1. Pt7Ti [I4/mmm, no. 139], +1% biaxial strain in the (001) plane, other dimensions held: PBEsol D(E) averaged from about 0.2 eV below to about 0.2 eV above E_F 0.935 states/eV per atom, strain energy 4.544 meV atom⁻¹, average in-plane stress (tensile positive) 5.761 GPa
2. CrN4WZr2 [C2/m, no. 12]: r2SCAN net magnetic moment μ 0.36 μB/atom
3. Hf2Mn2Si4VZr [Cm, no. 8], +0.8% uniaxial strain along [010]: PET-OMAD-S (machine-learned potential) atomic volume 15.0 A^3/atom
4. Ag2Al8Ni2RuW3 [Fmmm, no. 69]: MACE-MPA-0 (machine-learned potential) atomic volume 14.5 A^3/atom
5. SbGa3Se6 [P21/m]: PET-OMat-S+D3(BJ) (machine-learned potential) lowest zone-centre optic mode frequency (negative when imaginary) -26.63 cm^-1
6. Ni5Au2Sb [I4/mmm]: PBEsol incompressibility 196 GPa
7. AlF6NiTl [P312, no. 149], +3.6% biaxial strain in the (0001) plane, other dimensions held: WC net magnetic moment μ 0.22 μB/atom
8. ordered Al2CS0.5Se0.5 [I-4, no. 82]: PBEsol directional harmonic mean hole mass ⟨1/m_h*⟩⁻¹ 0.431 m₀, modulus of rigidity (Hill average) 63.12 GPa, VRH-averaged elastic modulus E 159.3 GPa, elastic constant C11 168.9 GPa, elastic constant C12 79.17 GPa
9. AgAu2CuIn2 [P3m1, no. 156]: PET-OMat-S (machine-learned potential) lowest zone-centre optic mode frequency (negative when imaginary) 28.68 cm^-1
10. ordered Ag4Al1.5Ga1.5 [Pm, no. 6], Pm order with 42% unlike pairs: BLYP D(E) averaged from about 0.4 eV below to about 0.4 eV above E_F 0.289 states/eV per atom
11. CdCsP2Tl [C2/m, no. 12]: r2SCAN+D3(BJ) theoretical band gap 0.33 eV
12. AgCuZnSnTe4 [Aem2]: HSE06 theoretical band gap 0.21 eV
13. N6ScTi5 [C2/m, no. 12], at 4 GPa: r2SCAN unit cell dimension a 5.218 angstrom, cell length b 9.033 angstrom, c lattice constant 5.217 angstrom, crystal density 5.276 g/cc, average nearest-neighbor distance 2.107 angstrom, shortest N nearest-neighbour distance 2.096 angstrom
14. Cr3NiN [P-4m2]: SevenNet-l3i5 (machine-learned potential) (remark: doubtful) ΔH_f -0.20 eV/atom
15. FeTaTi2 [P4/mmm, no. 123]: r2SCAN ΔH_f -0.07 eV/atom
16. LiVRuSi [F-43m]: SG4 longitudinal acoustic velocity (polycrystalline average) 7.204 km s⁻¹, transverse sound velocity v_t of the polycrystalline aggregate 4.009 km s⁻¹, θ_D from the mean sound velocity 577.8 K
17. F2H18N2PdSn6 [C2/m, no. 12]: r2SCAN+rVV10+SOC theoretical band gap 2.41 eV
18. SeSr [Pm-3m, no. 221], on the lattice of BaSe: LDA theoretical smallest direct gap 1.088 eV [lab value: unstrained SeSr (NaCl structure, Fm-3m): smallest direct gap = 4.47 eV (2 K, at X)]
19. AlSiO3 [P-31m], -1% uniaxial strain along [1-100]: HSE06+BSE first bright exciton energy E_X 5.755 eV, refractive index n at 589 nm with electron-hole interaction 1.848
20. Pd3PtNi6 [Cm], Cm order with 36% unlike pairs: PET-OMat-S (machine-learned potential) atomic volume 12.8 A^3/atom
21. ordered Ag2Si0.5Ge0.5S3 [Cm, no. 8]: PET-OMat-S+D3(BJ) (machine-learned potential) atomic volume 21.2 A^3/atom
22. HfO2 [Pca21], -0.75% uniaxial strain along [001]: HLE16 electron band mass 1.58 m₀
23. GaIn2Sb3 [C2/c, no. 15]: PET-MAD-S 1.6 (machine-learned potential) incompressibility 53 GPa
24. Ge2PdRuSi2 [R-3m, no. 166]: PBEsol ΔH_f -0.22 eV/atom
25. CdGa2O6Si [R3, no. 146]: PBEsol ΔH_f -1.92 eV/atom
26. ordered AuAlTe0.25Se1.75 [Pm, no. 6]: SevenNet-l3i5 (machine-learned potential) (remark: without LO-TO splitting) top zone-centre optical mode 350 cm^-1
27. ordered Cs0.5Rb0.5BrF2 [R-3m, no. 166]: LDA (remark: doubtful: it relaxed to a cell whose proportions differ from the given one's by over 8%) θ_D from the mean sound velocity 225.5 K
28. Ga3MgSr2 [Cm, no. 8]: PBEsol atomic volume 24.5 A^3/atom
29. CoSn2 [I4/mcm, no. 140]: MS2 D(E) averaged from about 0.2 eV below to about 0.2 eV above E_F 0.430 states/eV per atom
30. OSY [P1, no. 1]: SevenNet-0 (machine-learned potential) modulus of rigidity (Hill average) 28.93 GPa, VRH-averaged elastic modulus E 76.86 GPa, highest phonon frequency at q = 0 for the cell used in the calculation 580.3 cm^-1, energy measured from that of the Cm ordering with an unlike-pair fraction of 82% -165.4 meV atom⁻¹, VRH Poisson's ratio 0.329, longitudinal acoustic velocity (polycrystalline average) 5.203 km s⁻¹
31. C16H24I4CuN2 [C2, no. 5]: TPSSh theoretical band gap 1.16 eV
32. Ag2GaY4Zn [R-3m, no. 166]: r2SCAN unit cell dimension a 5.093 angstrom, c lattice constant 25.01 angstrom, crystal density 6.264 g/cc, average nearest-neighbor distance 3.091 angstrom, shortest Zn nearest-neighbour distance 3.120 angstrom, longest center-to-vertex distance in the Zn coordination polyhedron 3.126 angstrom